Computed values

h-BN in P63/mmc, B on N's site next to C on N's site, at the measured lattice, charge +1, atom: C with 4 B at 1.47 to 1.71 Å, part of the defect by HSE06 ΔSCF on r²SCAN geometries (remark: such values missed their lab check) => C 1s binding energy minus that of carbon substituting for nitrogen in charge state -1 5.93 eV
4H-silicon carbide, Ti_Si-Cl_C pair, 4H polytype, charge +3, on the C site with 4 Si at 1.89 Å and the Si site with 4 C at 1.88 to 1.89 Å, atom: C with 3 Si at 1.85 to 1.89 Å and 1 Ti at 1.96 Å, 2.0 Å from the defect by HSE06 ΔSCF on r²SCAN geometries (remark: such values missed their lab check) => C 1s core-level shift relative to the same site in the perfect crystal 0.64 eV, C 1s core-level binding energy shift relative to the average over C sites in the perfect crystal 0.61 eV
fluorinated (-111) surface of monoclinic HfO₂ with 18.3 F atoms per nm², C atom (bonded to 3 H and C; C-C 1.51 Å; one of 3 alike) of intact adsorbed Si(OEt)4, 0.76 nm⁻² coverage by r²SCAN ΔSCF on r²SCAN+rVV10 geometries (remark: not checked against measurements; the surface is metastable, as it has a lower form; a bond of the surface opens) => C 1s chemical shift with respect to C bonded to 3 H and C in tetraethoxysilane vapor 1.51 eV, initial-state part of the C 1s shift (relative to C bonded to 3 H and C in gaseous Si(OEt)4) 2.11 eV, final-state (screening) part of the C 1s shift (relative to C bonded to 3 H and C in gaseous Si(OEt)4) -0.60 eV
hydroxyl-covered hexagonal La₂O₃(0001) bearing 10.0 OH groups per square nanometer, C atom (bonded to H and 2 O, and to O of the surface) of intact adsorbed HCOOH, 0.83 nm⁻² coverage by r²SCAN ΔSCF on r²SCAN+rVV10 geometries (remark: not checked against measurements; one of several forms of this termination; the surface is metastable, as it has a lower form; at best metastable, as a reacted form is lower; a bond of the surface opens; a little less sure, as it converged slowly) => C 1s BE relative to that of C coordinated to H and 2 O in HCOOH vapor -3.03 eV, final-state (screening) contribution to the C 1s binding-energy shift relative to C bonded to H and 2 O in gaseous HCOOH -2.13 eV
amorphous InGaZnO4 with 6.9 OH per nm², C atom (in C7H12NOZr; bonded to 3 H and N; one of 2 alike) of the adsorbed product of the step O-Zr(C5H5)(NMe2)2* + H2O → O-Zr(C5H5)(NMe2)(OH)* + HNMe2 (earlier: ZrCp(NMe2)3 binds at O-H and loses NMe2 as HNMe2), coverage 0.86 per nm² by PBEsol ΔSCF on r²SCAN+rVV10 geometries (remark: not checked against measurements; one small patch, and a learned potential made the glass; the surface is metastable, as it has a lower form; the product may have lower forms) => C 1s binding energy shift with respect to C bound to 3 H and one N in gas-phase CpZr(NMe2)3 -0.59 eV
clean anatase TiO₂(101), C atom (bonded to H and 2 C; one of 2 alike) of intact adsorbed thiophene, 0.86 nm⁻² coverage by PBEsol ΔSCF on r²SCAN+rVV10 geometries (remark: not checked against measurements) => core-level C 1s binding-energy shift (relative to C bonded to H and 2 C in gaseous thiophene) -0.49 eV
hydroxylated monoclinic ZrO2(-111), with 4.5 bridging OH per nm², C atom (in C9H17N2O3Zr; bonded to 3 H and N; one of 3 alike) of the adsorbed product of the step O-Zr(C5H5)(NMe2)2* + O3 → O-Zr(C5H5)(NMe2)(NMeCH2-OOOH)* (earlier: ZrCp(NMe2)3 binds at O-H and loses NMe2 as HNMe2), coverage 0.75 per nm² by HSE06 ΔSCF on r²SCAN+rVV10 geometries (remark: not checked against measurements; the product may have lower forms) => C 1s binding energy shift with respect to C bound to 3 H and one N in gas-phase CpZr(NMe2)3 -0.83 eV
β-Si3N4(0001) with 6.0 NH2 and 6.0 NH per nm², C atom (in a molecule with no bond to the surface; bonded to H, 2 C and Ru; one of 8 alike) of intact adsorbed Ru(EtCp)2, coverage 0.67 per nm² by r²SCAN ΔSCF on r²SCAN+rVV10 geometries (remark: not checked against measurements) => core-level C 1s binding-energy shift (relative to C bonded to H, 2 C and Ru in gaseous Ru(EtCp)2, a mean over 8 such atoms) -0.80 eV, initial-state part of the C 1s shift (relative to C bonded to H, 2 C and Ru in gaseous Ru(EtCp)2, a mean over 8 such atoms) -0.10 eV, final-state (screening) part of the C 1s shift (relative to C bonded to H, 2 C and Ru in gaseous Ru(EtCp)2, a mean over 8 such atoms) -0.70 eV